r2SCAN+rVV10 gives CdThAs$_2$ (space group P3m1) a net magnetic moment μ of 0.00 μ_B/atom.